crystal & symmetry & case & theory & result \\
\hline
NiFeF4 & Cmmm, orthorhombic & temperature: 300 & Boltzmann equation in r2SCAN+U & mean relative phonon linewidth at room temperature (BTE, r2SCAN+U) 2.30 %; coherence fraction κ_C/κ_L at room temperature (r2SCAN+U, BTE) 3.00 % \\
delafossite CuAlO2 & R-3m, rhombohedral & temperature: 300 & Boltzmann equation in r2SCAN+U & mean relative phonon linewidth at room temperature (BTE, r2SCAN+U) 1.75 %; coherence fraction κ_C/κ_L at room temperature (r2SCAN+U, BTE) 0.28 % \\
WO2 & P212121 & temperature: 300, grain: 50 & Boltzmann equation in r2SCAN+U & mean relative phonon linewidth at room temperature (BTE, r2SCAN+U) 0.50 %; coherence fraction κ_C/κ_L at room temperature (r2SCAN+U, BTE) 2.21 % \\
Rb4Cu6O5 & P63/m, hexagonal & - & Boltzmann equation in r2SCAN+U & mean relative phonon linewidth at room temperature (BTE, r2SCAN+U) 8.10 % \\
Ca5MnCl12 & C2/m, monoclinic & - & Boltzmann equation in r2SCAN+U+rVV10 & mean relative phonon linewidth at room temperature (BTE, r2SCAN+U) 3.10 % \\
Pb2MoO4 & P-421c, tetragonal & temperature: 300 & Boltzmann equation in r2SCAN+U & mean relative phonon linewidth at room temperature (BTE, r2SCAN+U) 3.70 %; coherence fraction κ_C/κ_L at room temperature (r2SCAN+U, BTE) 24.22 % \\
CuCmO2 & R-3m, rhombohedral & temperature: 300, grain: 50 & Boltzmann equation in r2SCAN+U & mean relative phonon linewidth at room temperature (BTE, r2SCAN+U) 4.16 %; coherence fraction κ_C/κ_L at room temperature (r2SCAN+U, BTE) 2.96 % \\
CrMoO3 & R3c, rhombohedral & temperature: 300 & Boltzmann equation in r2SCAN+U & mean relative phonon linewidth at room temperature (BTE, r2SCAN+U) 0.66 %; coherence fraction κ_C/κ_L at room temperature (r2SCAN+U, BTE) 0.65 % \\